We ran HSE06 ΔSCF on r2SCAN+rVV10 geometries on a C atom (in C8H20N2OTa; bonded to N and 3 C) of the adsorbed product of the step O-Ta(NtBu)(NEt2)2* + H2O → O-Ta(NtBu)(NEt2)(OH)* + HNEt2 (earlier: Ta(NtBu)(NEt2)3 binds at O-H and loses NEt2 as HNEt2) on amorphous InGaZnO$_{4}$ surface at a coverage of 6.9 OH per nm² (areal coverage of 0.86 per square nanometer) (remark: its lab check passed, but had no case like this; one small patch, and a learned potential made the glass; the surface is metastable, as it has a lower form; the product may have lower forms) and found that its binding energy E$_{b}$ of the carbon 1s level with respect to the vacuum level of the surface without adsorbates (calibrated to one measured line) is 290.12 eV.

When the band of the Si-N stretch of NH2 bonded to Hf and Si (the higher in wavenumber of 2 such; one mode per cell) at the reacting site after the step N-H* + N-Hf(NH2)3* → (N)2Hf(NH2)2* + NH3 (earlier: HfCl4 binds at N-H and loses Cl as HCl, then NH3 replaces the grafted group's Cl with NH2, releasing HCl (three times)) on (0001)-oriented β-Si$_{3}$N$_{4}$ with 6.0 NH$_{2}$ and 6.0 NH surface species per nm² (1.5 nm² per periodic cell) is calculated with r2SCAN+rVV10 (remark: the product may have lower forms), the mean internuclear distance r of the bonds taking part in the stretch is 1.751 Å and the Cartesian spring constant between the bonded atoms along the internuclear axis is 18.0 eV/Å².

When argon interstitial migration in tetragonal IrO$_{2}$ [P4$_{2}$/mnm] (highest TS for 3D diffusion, Ar coordination: 3 Ir + 6 O, off-lattice host Ir) is calculated with r²SCAN, the QTAIM atomic charge q(Ar) is 0.14 e and the volume of the Ar atom's Bader basin is 13.8 Å3.

When Hf–N bond breaking by HF(aq) aided by H$_{3}$O⁺(aq) at an oxidized hafnium nitride surface (cluster model: HfF$_{3}$-NH$_{2}$) (extra explicit H2O: 3, etchant: 1 mol/L, preassociated, pathway: metal binds incoming ligand first) is calculated with PBE0-D3(BJ)/SMD//B3LYP-D4 (remark: this method missed its lab check; the change with temperature is unreliable; the metal has fewer neighbors than in many solids, so may react far more easily than its film; the metal may hold too few waters; ωB97M-V's barriers on metals are below measured ones), the base-10 logarithm of the per-bond Eyring rate in s⁻¹ at 80 °C and a pre-associated etchant concentration of 1 mol L⁻¹ is 4.9.

When a cell of 16 SrO formula units in the NaCl structure with 4 Mg substituting for Sr (single SQS, relaxed to zero stress) is calculated with HSE06 on r2SCAN+rVV10 geometries (remark: not checked against measurements), the ΔE with respect to 0.75 SrO (rock salt) + 0.25 MgO (rock salt) is 303.8 meV per formula unit.

We ran PW6B95-D3(BJ)//ωB97X-D3(BJ) on the gas-phase protolysis Ir(acac)(CO)$_{2}$ + HBr → IrBr(CO)$_{2}$ + Hacac (Hacac: acetylacetone (enol), acac: acetylacetonate) (remark: the same calculation in ωB97M-V missed its lab check on transition metals' reaction enthalpies) and found that its enthalpy change of the reaction at 298 K is 66.0 kJ/mol.

We ran rev-vdW-DF2 on Al(N(CH3)2)3 adsorbed on Al/Ni-terminated NiAl(110) precovered with 4.3 N(CH3)2 per nm² (slab cell with a surface area of 1.64 nm²) (remark: the search may have missed a lower arrangement of the layer) and found that its net Bader charge of the adsorbate is 0.01 e, its adsorbate-induced work function change is -0.04 eV and its highest adsorbate normal-mode frequency (harmonic approximation) is 2999 cm^-1.

We ran harmonic transition-state theory on rev-vdW-DF2 on the reaction Al(acac)* → Al* + acac* on Al/Cu-terminated θ-CuAl2(101) (acac: acetylacetonate) (remark: this method missed its lab check on barriers; DFT didn't follow the whole path) and found that its log10 of the forward rate constant in s⁻¹ at 200 °C is 5.9, its log10 of the forward rate constant in s⁻¹ at 300 °C is 7.3, its log10 of the forward rate constant in s⁻¹ at 400 °C is 8.3 and its common logarithm of the rate constant of the back reaction in s⁻¹ per site, at 300 °C and unit coverages is 7.5.

We ran HSE06 ΔSCF on an Al atom (bonded to 3 N at 1.87 to 1.88 Å and 1 Se at 2.38 Å; bonded to the added Se; 1.0 Å into the Al0.25Ga0.75N from the interface at the metal face (0001) of Al0.25Ga0.75N) at an N dangling bond (backed by two Si and one Al) with Se in place of the N (charge +1; spin moment 1 μB; 1.4 Å into the amorphous Si3N4 from the interface at the metal face (0001) of Al0.25Ga0.75N) in a stack of Si$_{3}$N$_{4}$/Al$_{0.25}$Ga$_{0.75}$N system (polar Al$_{0.25}$Ga$_{0.75}$N orientations) (remark: atoms' shifts narrowly missed their lab check; one small model of the interface; the mean of any spin-split line; its carriers may lie in a trap of the stack's own; the frozen core made Al's shifts 12% off in test molecules) and found that its Al 2p core-level shift relative to the mean binding energy inside defect-free Al$_{0.25}$Ga$_{0.75}$N is 0.40 eV.

We ran rev-vdW-DF2 on SiH$_{2}$I/Si-terminated NbSi$_{2}$(10-12) with an Nb precoverage of 16.9 nm⁻² (slab cell with a surface area of 1.53 nm²) (remark: this method missed its lab check on clean surfaces; an adsorbed state may be short-lived; the layer has a lower arrangement that the search missed; the layer is metastable) and found that its reaction energy to form it from the gases SiH$_{4}$, HI and H$_{2}$ is -3.03 eV.

When interstitial H near the interfaces of ZrO$_{2}$ on an interfacial SiO$_{2}$ layer on Si(001) (2.7 Å into a-SiO$_{2}$ from interface 3, where SiO$_{2}$ meets ZrO$_{2}$ (second interface), +1 charge: 1 O neighbour(s), -1 charge: 1 Si neighbour(s)) is calculated with HSE (remark: one site in one model), the net spin magnetic moment in charge state -1 is 0.00 μ_B, the H–Si bond length, the shortest bond of the H atom, in charge state -1 is 1.462 Å and the partial charge of the hydrogen atom from intrinsic atomic orbitals, charge state -1 is -0.16 e.

When one impact of a neutral 25 eV Ar atom on Br-Si(100)(2×1) with one Si-Br bond on each dimer atom (normal incidence, aimed at a point 0.1 Å from the middle of the widest gap between the top atoms, trajectory passing 1.90 Å from a Si atom 1.2 Å below the top and 0.15 Å from a Si atom 2.5 Å below the top, slab at 0 K, at peak force on the projectile) is calculated with PBEsol on r2SCAN geometries (remark: not checked against measurements; one trajectory, not a mean), the potential energy referenced to the undisturbed surface and a distant projectile is 12.86 eV.